Calculated properties

harmonic transition-state theory on rev-vdW-DF2 run on elementary step cyclo[C(CH2)CHCHCHCH]* + O* -> cyclo[C(CH)CHCHCHCH]* + OH* on the Ru(0001) surface (remark: this method missed its lab check on barriers) finished: log10 of the forward rate constant in s⁻¹ (200 °C, per site at unit coverages) = -3.9, log10 of the forward rate constant in s⁻¹ (300 °C, per site at unit coverages) = -0.9, log10 of the forward rate constant in s⁻¹ (400 °C, per site at unit coverages) = 1.2, log10 of the backward rate constant in s⁻¹ (300 °C, per site at unit coverages) = 5.9
harmonic transition-state theory on RPBE//rev-vdW-DF2 run on CH3C(O)O(ads) → CH2C(O)O(ads) + H(ads) on the Mo(111) surface finished: log10 of the forward rate constant in s⁻¹ (200 °C) = 2.4, log10 of the forward rate constant in s⁻¹ (300 °C) = 4.0, log10 of the forward rate constant in s⁻¹ (400 °C) = 5.2, log10 of the backward rate constant in s⁻¹ (300 °C, per site at unit coverages) = 2.6